PBEsol predicts that trigonal Ni2TaP2 (P-3m1, trigonal) has an atomic volume of 13.2 Å3/atom.